DFT results

Within r2SCAN on HSE06 geometries, a pair made of substitutional N on the O site and substitutional N on the O site in rutile GeO₂ (P4₂/mnm, tetragonal) (charge +1, spin 1/2, about C1 symmetry, nucleus: Ge with 5 O at 1.86 to 1.94 Å and 1 N at 1.96 Å, 2.74 Å from the atom with the most spin) (remark: this charge is never the stable one) is found to have a quadrupole coupling eQVzz/h of ⁷³Ge of 29.7 MHz and a net spin on the atom (in its Voronoi cell) of 0.015 electrons.